{"formula": "magnesium-doped HfO2 in the polar Pca2_1 phase, Mg on 3.12% of cation sites with compensating V_O on 1.56% of O sites", "case": "(111) film, in-plane biaxial strain -1%, a single quasi-random Hf31MgO63 configuration", "xc": "r²SCAN+rVV10", "density ρ [g/cm^3]": 10.400, "effective polar phonon wavenumber [1/cm]": 316}